First-principles data

Within r2SCAN+rVV10, the reaction Ru(EtCp)* + H2 → RuH* + EtCpH on methylated amorphous SiO2 (a model of SiOCH), with 2.8 Si-CH3 and 1.4 OH per nm², carrying the product of O-H* + Ru(EtCp)(NC4H4) → O-Ru(EtCp)* + pyrrole (1.45 nm² cell) (remark: not checked against measurements; from a constrained structure, not a true saddle; one patch of a glass that a learned potential made; the adsorbed and transition states count from slightly different forms of the surface; the reference surface relaxed to a lower form; the slab may have a lower form) is found to have an activation barrier from the adsorbed state of 1.09 eV.
Within HSE06-D3(BJ)//r2SCAN+rVV10, the reaction Mo(CO)6 → Mo(CO)5* + CO on ($\bar{1}$11) facet of monoclinic HfO$_2$ bearing 2.3 terminal and 6.9 bridging chlorine atoms per square nanometer (surface cell area 1.31 nm²) (remark: r2SCAN+rVV10 missed its lab check on barriers; includes the strain of a crowded layer) is found to have an activation barrier from the adsorbed state of 1.42 eV and an E$_{TS}$ relative to the separated reactants of 0.80 eV.
Within rev-vdW-DF2//r2SCAN+rVV10, the reaction O-H* + Mo(NtBu)2(NMe2)2 → O-Mo(NtBu)2(NMe2)* + HNMe2 (Mo(NtBu)2(NMe2)2 = bis(tert-butylimido)bis(dimethylamido)molybdenum) on disordered RuO$_2$ adlayer on Ru(0001) with surface OH coverage of 3.8 per nm² (model of native RuOx on Ru) (surface cell area 1.57 nm²) (remark: r2SCAN+rVV10 missed its lab check on barriers; a lower path may exist; includes a change of the surface's moments; its electronic state is in doubt; one patch of a glass that a learned potential made) is found to have an activation barrier from the adsorbed state of 0.70 eV.
The reaction Ru(acac)2* + H2 → RuH(acac)* + Hacac on AlN(0001), with NH2 on three in four of the top Al atoms and NH3 on the rest, carrying the product of N-H* + Ru(acac)3 → N-Ru(acac)2* + Hacac (surface cell area 1.00 nm²) was studied in optB88-vdW//r2SCAN+rVV10 (remark: not checked against measurements; a lower path may exist; the polar slab has an unscreened field; the precursor's own reaction is doubtful), where its activation barrier from the adsorbed state equals 1.05 eV and its E$_{TS}$ relative to the separated reactants equals 0.92 eV.